a-Si₂N₂O with NH₂, OH and NH surface densities of 1.7, 3.4 and 3.4 nm⁻², reaction Ru(tmm)(CO)3 → Ru(tmm)(CO)2* + CO (Ru(tmm)(CO)3 = tricarbonyl(trimethylenemethane)ruthenium), at a gas pressure of 10 Pa, in a 1.18 nm² simulation cell / transition-state theory on HSE06-D3(BJ)//r²SCAN+rVV10 (remark: not checked against measurements; its edge-sharing tetrahedra may be unusually reactive; one patch of a glass that a learned potential made; the slab has a lower form; with estimated vibrations) / k_B T² d ln k_des/dT for the gaseous product at 250 °C 0.20 eV / log10(k_des/s⁻¹) of the gaseous product at 250 °C 11.4
ZnInGaO₄ [R3m], point defect Au_Zn, ordered cell, q = +1, no phonon-electron scattering, n_def = 1e20 cm⁻³, isotropic average / PBEsol (partly with r²SCAN force constants) + T-matrix and Boltzmann transport (remark: the same calculation in r2SCAN missed its lab check on dopants that give free carriers; the defect's scattering is probably a little low; the real, disordered material conducts heat much less well) / κ_lat at 300 K with the defect modeled as a pure force-constant perturbation 19.4 W/m-K
an isolated pair of neutral Be and C atoms, lowest electronic state found, relative to the separate atoms / scalar-relativistic MP2 (remark: not checked against measurements) / energy relative to the separated atoms at R = 0.6 Å 48.17 eV / energy relative to the separated atoms at R = 0.7 Å 31.49 eV / energy relative to the separated atoms at R = 0.8 Å 20.52 eV / energy relative to the separated atoms at R = 0.9 Å 12.84 eV / energy relative to the separated atoms at R = 1 Å 7.676 eV / energy relative to the separated atoms at R = 1.1 Å 3.939 eV
wurtzite-type CoO(0001) surface with a bridging OH coverage of 5.7 nm⁻² (model of the native oxide of Co), reaction O-H* + Hf(NEtMe)4 → O-Hf(NEtMe)3* + HNEtMe (Hf(NEtMe)4 = tetrakis(ethylmethylamido)hafnium), at a gas pressure of 10 Pa, in a 1.40 nm² simulation cell / transition-state theory on optB88-vdW//r²SCAN+rVV10 (remark: r2SCAN+rVV10 missed its lab check on sticking probabilities; includes a rearrangement of the surface; this method nearly closes the oxide's gap) / Arrhenius activation energy of the reaction from the adsorbed state at 250 °C 0.07 eV / log10 of the first-order rate constant for reaction of the adsorbed species, in s⁻¹, at 250 °C 12.9